r²SCAN+rVV10 gives GdBiCuO₄ [I4mm] a ΔE_f of -2.05 eV/atom. r²SCAN gives Pa₄VSeS₄ [R3m] a ΔE_f of -1.54 eV/atom. r²SCAN+U+rVV10 predicts that CsMnBrCl₃ [Cmcm] has a ΔE_f of -1.53 eV/atom. r²SCAN predicts that MnAlN₂ [I4̄2d] has a ΔE_f of -0.92 eV/atom. r²SCAN predicts that La₄Ga₉Ge [Amm2] has a ΔE_f of -0.76 eV/atom. r²SCAN+rVV10 predicts that NiMnSe₃ [P3̄m1] has a ΔE_f of -0.50 eV/atom. r²SCAN predicts that Cu₂HgPdO₄ [C2] has a ΔE_f of -0.57 eV/atom. GGA-PBE predicts that Sn₂GeO₆ [P4₂/mnm] has a ΔE_f of -1.58 eV/atom.